compound  symmetry  case  method  result
ScNiIn2  I4/mmm  -  r²SCAN  electronic density of states at the Fermi level N(EF) 0.66 per eV per atom
ZrPtIn  P-62c  -  r²SCAN  volume-normalized absorption cross section of a small nanosphere in water (400–700 nm) 12 μm²/μm³; volume-normalized absorption cross section of a small nanosphere in water (700–1350 nm) 3.2 μm²/μm³
La6TeBr8  R-3  -  r2SCAN+rVV10  atomic volume 32.4 Å3/atom
LaYGeSe  R3m  -  r2SCAN+rVV10  electronic density of states at the Fermi level N(EF) 0.14 per eV per atom
Zn2NiSeO6  C2/c  -  r2SCAN+U  energy above the convex hull 35 meV/atom; density 5.75 g/cm³
Cs3Mn2Br2Cl5  I4/mmm  -  r2SCAN+U+rVV10 shifted to the HSE06 gap  ordinary refractive index at 589 nm 1.79; refractive index at 589 nm for light polarized along c 1.80
Ba2AgGeSi2  Fmmm  -  r²SCAN  5p-projected electron count per Ba site in the occupied bands 6.0; centroid of the occupied Ba 5p PDOS (EF = 0) -13.88 eV; 4d-projected electron count per Ag site in the occupied bands 9.8; centroid of the occupied Ag 4d PDOS (EF = 0) -5.39 eV; 4s-projected electron count per Ge site in the occupied bands 1.5; centroid of the occupied Ge 4s PDOS (EF = 0) -8.74 eV
Ca2Al(OH)6I·2H2O  P1  -  r2SCAN+rVV10 shifted to the HSE06 gap  principal refractive index at 589 nm (4° from a) 1.63; refractive index at 589 nm at 55° to the c axis 1.64; refractive index at 589 nm at 35° to the c axis 1.66
La2InSe  Cmcm  -  r2SCAN+rVV10  average Bader volume of La 25.8 Å3; average Bader volume of In 35.2 Å3; average Bader volume of Se 35.1 Å3
Zn2MnTa2O8  C2/c  -  r2SCAN+U  average Bader volume of Zn 9.5 Å3; average Bader volume of Mn 9.8 Å3; average Bader volume of Ta 9.3 Å3; average Bader volume of O 12.8 Å3
CsSnSbSe3  P21/m  recoil-free γ-ray resonance absorption by tin-119  r2SCAN+rVV10  Sn Mössbauer isomer shift with respect to CaSnO3 or SnO2 2.80 mm/s; quadrupolar splitting for Sn 0.91 mm/s; Sn-site Vzz -10.9 ×10²¹ V/m²; Sn quadrupolar asymmetry parameter ηQ 0.07
Tl2UO4  I4/mmm  -  r2SCAN shifted to the HSE06 gap  direct absorption onset at α = 1 μm⁻¹ 3.87 eV; theoretical absorption onset relative to the band gap 0.81 eV; direct absorption onset at α = 10 μm⁻¹ 4.41 eV; coefficient of direct absorption for 589 nm light 0.00 per μm; limiting efficiency of a 0.5-micrometre-thick solar cell based on the direct absorption spectrum 0.4 %
MgAu4  I4/m  -  r²SCAN  Mg-site Vzz -0.10 ×10²¹ V/m²; Mg quadrupolar asymmetry parameter ηQ 0.00; magnitude of e²qQ/h at the Mg site 0.467 MHz; Mg NQR frequency ν_NQR (highest line) 0.140 MHz
K3NdSi2O7  P63/mcm  -  r²SCAN  mean Bader charge on potassium atoms 0.86 e; mean Bader charge on neodymium atoms 2.27 e; mean Bader charge on silicon atoms 3.31 e; mean Bader charge on oxygen atoms -1.64 e
C12H14Cl2N2OS  P-1  -  r2SCAN+rVV10 shifted to the HSE06 gap  long-wavelength refractive index 1.77; high-frequency dielectric constant 3.14; refractive index at 589 nm 1.82; long-wavelength birefringence 0.252; birefringence at a wavelength of 589 nm 0.286; Abbe number Vd 20
Mg2RhCu2  R-3m  -  r²SCAN  spectral reflectance R(λ) at 450 nm 52 %; spectral reflectance R(λ) at 550 nm 63 %; spectral reflectance R(λ) at 633 nm 68 %; spectral reflectance R(λ) at 650 nm 68 %
Nb4V2C3P3  C2/c  -  r²SCAN  plasma frequency ωp 3.51 eV; root-mean-square Fermi velocity 3.93 ×10⁵ m/s; product of resistivity and mean free path 16.6 ×10⁻¹⁶ Ω m²; smallest principal plasma frequency 3.42 eV; plasma frequency along the direction where it is highest 3.64 eV; best-axis ρλ 15.4 ×10⁻¹⁶ Ω m²
Hf2TiNiPd3As4  Pm  -  r²SCAN  5d-projected electron count per Hf site in the occupied bands 3.1; centroid of the occupied Hf 5d PDOS (EF = 0) -3.24 eV; 3d-projected electron count per Ti site in the occupied bands 2.9; centroid of the occupied Ti 3d PDOS (EF = 0) -2.30 eV; 3d-projected electron count per Ni site in the occupied bands 8.9; centroid of the occupied Ni 3d PDOS (EF = 0) -2.13 eV
monoclinic CdTeO3  -  -  r²SCAN  4d-projected electron count per Cd site in the occupied bands 9.9; occupied Cd 4d band centre relative to the VBM -6.48 eV; 5s-projected electron count per Te site in the occupied bands 1.3; occupied Te 5s band centre relative to the VBM -8.13 eV; 5p-projected electron count per Te site in the occupied bands 1.9; occupied Te 5p band centre relative to the VBM -4.04 eV
ordered CuIn0.5Al0.5Se1.5S0.5  P1  -  HSE  theoretical band gap 1.59 eV
Hf3C2Sb  P63/mmc  -  r²SCAN  atomic volume 15.7 Å3/atom
MgPdZn2  Pmmn  -  r²SCAN  Mg-site Vzz 0.89 ×10²¹ V/m²; Mg quadrupolar asymmetry parameter ηQ 0.12; magnitude of e²qQ/h at the Mg site 4.26 MHz; Mg NQR frequency ν_NQR (highest line) 1.27 MHz; Pd-site Vzz -2.96 ×10²¹ V/m²; Pd quadrupolar asymmetry parameter ηQ 0.73
PbGd2Si2S8  Cc  -  r²SCAN  atomic volume 23.3 Å3/atom
Ba2ZnGa3  Fmmm  -  r²SCAN  atomic volume 28.7 Å3/atom
Zr2Ga  P63/mmc  -  r²SCAN  spectral reflectance R(λ) at 450 nm 53 %; spectral reflectance R(λ) at 550 nm 50 %; spectral reflectance R(λ) at 633 nm 49 %; spectral reflectance R(λ) at 650 nm 50 %
CeYBiO2  I4mm  -  r²SCAN  Ce 5d partial density of states at the Fermi level per eV per Ce atom 0.082; Ce 4f partial density of states at the Fermi level per eV per Ce atom 1.62; Y 4d partial density of states at the Fermi level per eV per Y atom 0.11; Bi 6s partial density of states at the Fermi level per eV per Bi atom 0.023; Bi 6p partial density of states at the Fermi level per eV per Bi atom 0.54; O 2p partial density of states at the Fermi level per eV per O atom 0.028
TmCoGe  Pnma  -  r²SCAN  5d-projected electron count per Tm site in the occupied bands 2.3; centroid of the occupied Tm 5d PDOS (EF = 0) -2.69 eV; 3d-projected electron count per Co site in the occupied bands 7.9; centroid of the occupied Co 3d PDOS (EF = 0) -1.96 eV; 4s-projected electron count per Ge site in the occupied bands 1.3; centroid of the occupied Ge 4s PDOS (EF = 0) -9.21 eV
MgTaIr2  Pmmm  -  r²SCAN  Ta 5d partial density of states at the Fermi level per eV per Ta atom 0.84; Ir 5d partial density of states at the Fermi level per eV per Ir atom 0.34
LaAu6Al4  P-6m2  -  r²SCAN  energy width ΔE of the hyperbolic window 0.00 eV; mean imaginary dielectric constant ε₂ due to interband transitions at wavelengths of 800 to 2500 nm 44
Rb5SiAs3  Pnma  -  r2SCAN+rVV10  average Bader volume of Rb 29.4 Å3; average Bader volume of Si 17.8 Å3; average Bader volume of As 46.4 Å3
Y8Sb4AsSe3  R-3m  -  r2SCAN+rVV10  volume-normalized absorption cross section of a small nanosphere in water (400–700 nm) 12 μm²/μm³; volume-normalized absorption cross section of a small nanosphere in water (700–1350 nm) 14 μm²/μm³
TiTaZn4  Pmmm  -  r²SCAN  electronic density of states at the Fermi level N(EF) 0.48 per eV per atom